Simulation summary

CaLa4Se5 (space group #87) | r2SCAN+SOC | mean density of states in a window of roughly ±0.4 eV centred on E_F 0.508 states/eV per atom
Sc15WSi32 (space group #1) | HISS | mean density of states in a window of roughly ±0.4 eV centred on E_F 0.273 states/eV per atom
Ta3WS6Se2 (space group #44), neutral Se-on-S antisite (Se_S) (next to 2 Ta and 1 W), 24-atom supercell | rVV10 | mean density of states in a window of roughly ±0.4 eV centred on E_F 0.552 states/eV per atom
CaMg2Au2 (space group #123), neutral Au-on-Ca antisite (Au_Ca), 30-atom supercell | HSE (remark: doubtful: the cell's symmetry or starting geometry may have kept it from a lower structure) | mean density of states in a window of roughly ±0.4 eV centred on E_F 0.357 states/eV per atom